DFT results

| crystal | space group | case | method | remark | result |
|---|---|---|---|---|---|
| Si | - | Sn–Fe complex (Sn$_\text{Si}$–Fe$_\text{i}$), charge +1, spin 3/2, about C2v symmetry, nucleus: Fe with 9 Si at 2.42 to 2.79 Å and 1 Sn at 2.76 Å, part of the defect and with the most spin | PBEsol on HSE06 geometries | - | local spin population from Voronoi analysis 2.139 electrons |
| amorphous InGaZnO4 of low density (5.24 g/cm³) | - | O atom (bonded to 2 Ga and 1 Zn; to 1 In, 2 Ga and 1 Zn without the defect; 2.83 Å from the defect) at interstitial H (charge -1; as a hydroxyl; nearest metals In at 2.6 Å, Zn at 2.6 Å, Ga at 3.0 Å, Ga at 3.0 Å and Ga at 3.1 Å) | r2SCAN | not checked against measurements; a learned potential made the glass; metals trap two of the electrons, and in HSE06 such forms are almost never as stable as charge +1; without the cell's charged background, about 0.2 eV higher per unit of positive charge; with the core hole its sign may differ | initial-state ΔBE(O 1s) vs. the O mean in the defect-free film -0.74 eV; ΔE$_B$(O 1s, initial state) with respect to the same site in the defect-free cell -0.54 eV |
| Ge (Fd-3m) with P on 1.85% of the Ge sites (8.1×10²⁰ cm⁻³) | - | periodic array of neutral dopants, at the undoped r2SCAN lattice, no spin-orbit coupling, conduction band edge taken at L | HSE06 on r2SCAN geometries | not checked against measurements; the sampled k-points may miss some valleys | height of the Fermi level above the conduction band bottom in the undoped crystal with the same free-electron density and a uniform neutralising background 0.435 eV |
| hafnium oxide (HfO$_2$) | No. 14 | baddeleyite phase, a < b < c, β = 100°, uniaxial compression along [010], all other stress components relaxed | r2SCAN | - | ΔV/V$_0$ at a compressive strain of 0.8% -0.1 %; ΔV/V$_0$ at a compressive strain of 2% -0.2 %; ΔV/V$_0$ at a compressive strain of 4% -0.9 %; ΔV/V$_0$ at a compressive strain of 6% -1.8 %; ΔV/V$_0$ at a compressive strain of 8% -2.8 %; ΔV/V$_0$ at a compressive strain of 9% -3.1 % |
| H-terminated 4H-SiC(000-1) with bilayer steps | - | reaction SiH2Cl2(g) + H* → SiH2Cl* + HCl(g) (exchange with a surface group; the two bonds swap partners) at a surface Si atom at a step's edge, surface supercell of 2.62 nm² | transition-state theory on HSE06-D3(BJ)//r2SCAN+rVV10 | not checked against measurements; a higher saddle may lie on the way | log10 r (r in s⁻¹ per free site), from the gas phase at 1 Torr and 1100 °C -4.6; log10 r (r in s⁻¹ per free site), from the gas phase at 1 Torr and 1350 °C -3.4; log10 r (r in s⁻¹ per free site), from the gas phase at 1 Torr and 1600 °C -2.5; log10 of the surface reaction rate constant in s⁻¹, starting from the adsorbed state, at 1100 °C 3.7; log10 of the surface reaction rate constant in s⁻¹, starting from the adsorbed state, at 1350 °C 5.1; log10 of the surface reaction rate constant in s⁻¹, starting from the adsorbed state, at 1600 °C 6.1 |
| surface reaction CH$_3$CH$_2$C(O)CCHCCHCH_ads → CH$_3$CH$_2$C(O)CCHC_ads + C$_2$H$_2$_ads over Mo(110) | - | - | harmonic transition-state theory on RPBE//rev-vdW-DF2 | the barrier may be too low, as DFT didn't follow the whole path | log10 of the forward rate constant in s⁻¹ at 200 °C 6.0; log10 of the forward rate constant in s⁻¹ at 300 °C 7.3; log10 of the forward rate constant in s⁻¹ at 400 °C 8.2; common logarithm of the rate constant of the back reaction in s⁻¹ per site, at 300 °C and unit coverages 1.5 |
| one Y atom on free-standing pristine graphene | - | - | rev-vdW-DF2 on r2SCAN+rVV10 geometries | not checked against measurements; assumes that the spin changes freely | trans-sheet penetration energy barrier measured from the as-landed position 8.45 eV |
| bare α-Al2O3(0001) | - | Cl atom (bonded to Zr) of intact adsorbed ZrCl4, coverage 0.73 per nm² | r2SCAN ΔSCF on r2SCAN+rVV10 geometries | not checked against measurements | ΔE$_B$(Cl 2p3/2) relative to Zr-bonded Cl in ZrCl$_4$ gas -2.70 eV; initial-state contribution to the Cl 2p3/2 core-level shift relative to Cl bonded to Zr in gas-phase ZrCl$_4$ -1.63 eV; screening term in ΔE$_B$(Cl 2p3/2) relative to Zr-bound Cl in ZrCl$_4$(g) -1.07 eV |
| Ge | - | substitutional Al, chemical potentials referenced to the elemental phases | r2SCAN with HSE06 band edges | an unsure finite-size correction; not checked against measurements | defect formation energy at mid-gap -0.06 eV; favoured charge state with the Fermi energy at the middle of the band gap -1 e |
| Ru(CH$_2$C(CH)CH$_2$)(ads) on Ru(10-11) | - | - | r2SCAN+rVV10//rev-vdW-DF2 | the same calculation in rev-vdW-DF2 missed its lab check | E$_f$ [reference phases: Ru(s), CH$_4$(g), H$_2$(g)] 3.58 eV |
| am-In$_2$O$_3$ | - | In atom (bonded to 5 O; 2.91 Å from the defect) at interstitial H (charge -1; as a hydroxyl; nearest metals In at 2.6 Å, In at 2.7 Å, In at 2.8 Å, In at 2.9 Å and In at 2.9 Å) | r2SCAN | not checked against measurements; a learned potential made the glass; it may ionize in a larger cell; metals trap two of the electrons, and in HSE06 such forms are almost never as stable as charge +1; includes a lasting rearrangement of the glass; without the cell's charged background, about 0.2 eV higher per unit of positive charge; with the core hole its sign may differ | initial-state ΔBE(In 1s) vs. the In mean in the defect-free film 0.23 eV; ΔE$_B$(In 1s, initial state) with respect to the same site in the defect-free cell 0.14 eV |
| adsorbate-free GaAs(001)-β2(2×4) | - | reaction PH3(g) → PH2* + H* (dissociative adsorption) at the two atoms of one dimer (bare As and bare As), for a top dimer in a 2.55 nm² periodic cell | rev-vdW-DF2//r2SCAN+rVV10 | not checked against measurements | binding energy before reaction (negative if bound) -0.62 eV; ΔE$_{rxn}$ from the separated reactants to the product 0.33 eV |
| amorphous SiO2 with 4.1 Si-CH3 per nm² | - | surface O atom (bonded to 2 Si, and to Hf of the adsorbate; 1.5 Å below the adsorbate-free surface's top heavy atom; one of 2 alike) beside intact adsorbed HfBr4, coverage 0.69 per nm² | r2SCAN ΔSCF on r2SCAN+rVV10 geometries | its lab check passed, but had no case like this; one small patch, and a learned potential made the glass | O 1s core-electron binding energy (CEBE) from the adsorbate-free substrate's vacuum level on a scale anchored to one measured line 537.81 eV; O 1s core-level shift with respect to the substrate line 0.47 eV; O 1s XPS shift due to initial-state effects, measured from the substrate's own peak 0.70 eV; O 1s XPS shift due to final-state effects, measured from the substrate's own peak -0.23 eV |
| one Cr atom on free-standing monolayer graphene with a single C vacancy at 2% biaxial stretching | - | - | r2SCAN+rVV10 | not checked against measurements | trans-sheet penetration energy barrier measured from the as-landed position 2.63 eV |
| TaPd$_2$ intermetallic | No. 71 | r2SCAN-optimized geometry with lattice parameters a < b < c | LAK | - | ballistic conductance per unit area across the (001) plane 0.492 ×10¹⁵ S/m²; ballistic conductance per unit area across the (100) plane 0.910 ×10¹⁵ S/m²; ballistic conductance per unit area across the (010) plane 0.881 ×10¹⁵ S/m²; ballistic conductance per unit area across the (110) plane 0.893 ×10¹⁵ S/m²; ballistic conductance per unit area across the (101) plane 0.895 ×10¹⁵ S/m²; ballistic conductance per unit area across the (011) plane 0.828 ×10¹⁵ S/m² |
| aqueous half-reaction [Ce(OH)(H2O)7]³⁺ + H⁺ + e⁻ ⇌ [Ce(H2O)8]³⁺ | - | - | LC-ωPBE-D3(BJ)/SMD//B3LYP-D4 with no outer waters | the same calculation in ωB97M-V/SMD missed its lab check; the method's mean absolute error on like measurements is 0.44 V | standard reduction potential E° versus the standard hydrogen electrode 2.62 V |